DFT results

crystal	system	method	remark	result
Mo(110) with adsorbed Mo(CH2CHCH2)3(CH2CHCH)	-	optB88-vdW//rev-vdW-DF2	the same calculation in rev-vdW-DF2 missed its lab check	formation energy (reference species: Mo(s), CH4(g), H2(g)) 7.65 eV
F_O defect in a-In-Ga-Zn-O with a cation ratio of In:Ga:Zn = 2:2:1	at an O site originally bonded to Ga at 1.93 Å, In at 2.09 Å, Zn at 2.15 Å, In at 2.15 Å, Fermi level at the conduction band minimum, against ½F2 and ½O2	HISS	a learned potential made the glass; not checked against measurements; one site in one model; includes a lasting rearrangement of the glass	defect formation energy E^f[X^q] for q = -1 -0.08 eV
interstitial chlorine in amorphous indium gallium zinc oxide (In:Ga:Zn = 2:1:2)	at a site where it rests at charge -1 as a chloride ion, with Cl bonded to Zn at 2.33 Å, In at 2.78 Å, Fermi level at the conduction band minimum, against ½Cl2	HISS	a learned potential made the glass; not checked against measurements; one site in one model	defect formation energy E^f[X^q] for q = -1 -1.49 eV
Ru(0001) with adsorbed CH3C(C)CHC(CH3)CH2O	-	optB88-vdW//rev-vdW-DF2	the same calculation in rev-vdW-DF2 missed its lab check	energy of formation from CH4(g), H2O(g) and H2(g) 4.82 eV
peroxide center from intrinsic hole trapping (q = +2) in low-density amorphous InGaZnO4 at 4.75 g/cc	on atoms within a few Å of an O site at the top of the valence band, originally bonded to Zn at 1.92 Å, Zn at 1.94 Å, In at 2.12 Å, Fermi level at the conduction band minimum, against the perfect film	HSE06 (relaxed in HSE06)	a learned potential made the glass; not checked against measurements, and a related check on crystals missed; one site in one model; includes a lasting rearrangement of the glass	defect formation energy E^f[X^q] for q = +2 3.65 eV
CHC on I/Rh(111) at an I precoverage of 3.0 atoms/nm²	1.01 nm² cell	r2SCAN+rVV10//rev-vdW-DF2	the same calculation in rev-vdW-DF2 missed its lab check on clean surfaces; the slab's lower magnetic state isn't used	formation energy w.r.t. CH4(g) + H2(g) 2.71 eV; E_ads − E_ads(clean surface), positive if weaker 0.14 eV
interstitial H near the a-ZrO2/a-Al2O3 interface	2.2 Å into the amorphous Al2O3 from interface 1, bonded to 1 O at charge +1, bonded to 1 Al at charge -1, Fermi level at the VBM of amorphous ZrO2, against H2 molecules	HISS	one site in one model; not checked against measurements	E^f (q = +1) -4.27 eV; E^f (q = -1) 4.95 eV
atomic C adsorbed on Ni/Si-terminated NiSi(010) (axes b < a < c)	-	rev-vdW-DF2	this method missed its lab check	formation energy w.r.t. CH4(g) + H2(g) 1.79 eV
interstitial hydrogen in amorphous indium gallium zinc oxide (In:Ga:Zn = 1:2:1)	mean over sites, Fermi level at the conduction band minimum, against ½H2	DFT-HSE06	a learned potential made the glass; not checked against measurements; some of its traps are shallow in r2SCAN, and may ionise in a larger cell	defect formation energy E^f[X^q] for q = -1 0.52 eV
C2 on Si-terminated CoSi2(111)	-	rev-vdW-DF2	this method missed its lab check	formation energy w.r.t. CH4(g) + H2(g) 4.11 eV
Ti(CH2)(CH3)Cp2 adsorbed on Si/Ti-terminated C54-TiSi2(131) (axes a < b < c)	-	rev-vdW-DF2	this method missed its lab check	formation energy (reference species: Ti(s), CH4(g), H2(g)) 9.92 eV
star-C4 adsorbed on Al-terminated Al3Ta(110)	star-C4: three bare carbon atoms around a fourth	RPBE//rev-vdW-DF2	the same calculation in rev-vdW-DF2 missed its lab check	formation energy w.r.t. CH4(g) + H2(g) 8.69 eV
W(110) with adsorbed NH	-	RPBE//rev-vdW-DF2	the same calculation in rev-vdW-DF2 missed its lab check	formation energy w.r.t. NH3(g) + H2(g) -1.11 eV
SiH3SiHSiH3/RuSi(110) (CsCl-type, Ru/Si-terminated)	-	RPBE//rev-vdW-DF2	the same calculation in rev-vdW-DF2 missed its lab check; a bond is so stretched that an adsorbate may be little more than its pieces; some starts fell apart, so it may be short-lived	formation energy w.r.t. SiH4(g) + H2(g) -1.67 eV
amorphous In-Ga-O (In:Ga = 1:1) containing one interstitial N2 molecule	mean over sites beside voids, Fermi level at the conduction band minimum, against N2 gas	DD-PBE0	a learned potential made the glass; not checked against measurements; without dispersion	defect formation energy E^f[X^q] for q = 0 1.47 eV
Ti(N(CH3)2)2CpN adsorbed on N/Ti-terminated TiN(100)	-	optB88-vdW//rev-vdW-DF2	the same calculation in rev-vdW-DF2 missed its lab check	formation energy taking Ti(s), CH4(g), NH3(g) and H2(g) as the reference states 5.41 eV